Calculated properties

reaction Mo((CH3)3CN)2Cl2* → Mo(CH3C(CH2)(CH3)N)((CH3)3CN)Cl2* + H* on Mo(110) precovered with 9.1 NH per nm², 1.75 nm² surface supercell | harmonic transition-state theory on r2SCAN+rVV10//rev-vdW-DF2 (remark: the same calculation in rev-vdW-DF2 missed its lab check on clean surfaces' barriers; the layer rearranges into a higher form than its reference, and a lower one may exist; the layer has a lower arrangement that the search missed; may be too fast, as any rise to the separated fragments isn't counted) | log10 of the forward rate constant in s⁻¹ (200 °C) 3.6 | log10 of the forward rate constant in s⁻¹ (300 °C) 5.2 | log10 of the forward rate constant in s⁻¹ (400 °C) 6.4
reaction Ru(cod)(CO)3* → Ru(cyclo[CCH2CH2CHCHCH2CH2CH])(CO)3* + H* on Ru(0001) precovered with 7.5 CO per nm², 1.59 nm² cell, cod: 1,5-cyclooctadiene | harmonic transition-state theory on optB88-vdW//rev-vdW-DF2 (remark: the same calculation in rev-vdW-DF2 missed its lab check on clean surfaces' barriers; a ligand is bound by another atom than usual; may be too fast, as any rise to the separated fragments isn't counted) | log10 of the forward rate constant in s⁻¹ (200 °C) 6.6 | log10 of the forward rate constant in s⁻¹ (300 °C) 7.6 | log10 of the forward rate constant in s⁻¹ (400 °C) 8.4
the reaction Rh(C2H4)2(Cp)* → Rh(C2H4)2* + (Cp)* on Rh(111) precovered with 10.2 O per nm², 1.57 nm² cell | harmonic transition-state theory on optB88-vdW//rev-vdW-DF2 (remark: the same calculation in rev-vdW-DF2 missed its lab check on clean surfaces' barriers; includes a transfer of charge that depends on the cell, and is probably overstated; the barrier may be too high, as the path starts above the reactants' lowest state; DFT didn't follow the whole path; may be too fast, as any rise to the separated fragments isn't counted) | log10 of the forward rate constant in s⁻¹ (200 °C) -2.3 | log10 of the forward rate constant in s⁻¹ (300 °C) 0.3 | log10 of the forward rate constant in s⁻¹ (400 °C) 2.2
loss of one H atom from adsorbed CH3CH2CH2 to the Ir(100) surface, leaving CH3CHCH2* and H* | harmonic transition-state theory on RPBE//rev-vdW-DF2 | log10 of the forward rate constant in s⁻¹ (200 °C) 9.5 | log10 of the forward rate constant in s⁻¹ (300 °C) 10.1 | log10 of the forward rate constant in s⁻¹ (400 °C) 10.4 | log10 of the backward rate constant in s⁻¹ (300 °C, per site at unit coverages) 6.3
the reaction Al(CH3)2Cl* + ZrI4* → Al(CH3)2ClI* + ZrI3* on Al-terminated D023-ZrAl3(110) | harmonic transition-state theory on RPBE//rev-vdW-DF2 (remark: only an estimate, as no saddle converged) | log10 of the forward rate constant in s⁻¹ (200 °C, per site at unit coverages) 3.0 | log10 of the forward rate constant in s⁻¹ (300 °C, per site at unit coverages) 4.9 | log10 of the forward rate constant in s⁻¹ (400 °C, per site at unit coverages) 6.2 | log10 of the backward rate constant in s⁻¹ (300 °C, per site at unit coverages) 5.5
the reaction CH3NH* → CH3* + NH* on Mo/Si-terminated tetragonal MoSi2(110) | harmonic transition-state theory on rev-vdW-DF2 (remark: this method missed its lab check on barriers) | log10 of the forward rate constant in s⁻¹ (200 °C) -2.2 | log10 of the forward rate constant in s⁻¹ (300 °C) 0.5 | log10 of the forward rate constant in s⁻¹ (400 °C) 2.5 | log10 of the backward rate constant in s⁻¹ (300 °C, per site at unit coverages) -5.3
the reaction Al(C2H5)3* → Al(C2H5)2* + C2H5* on Al/Ni-terminated NiAl(110) precovered with 1.2 iPr-amd per nm², 1.64 nm² cell, iPr-amd: N,N'-diisopropylacetamidinate | harmonic transition-state theory on rev-vdW-DF2 (remark: this method missed its lab check on clean surfaces' barriers; the layer rearranges into a higher form than its reference, and a lower one may exist; an earlier saddle may be higher; may be too fast, as any rise to the separated fragments isn't counted) | log10 of the forward rate constant in s⁻¹ (200 °C) 8.7 | log10 of the forward rate constant in s⁻¹ (300 °C) 9.3 | log10 of the forward rate constant in s⁻¹ (400 °C) 9.8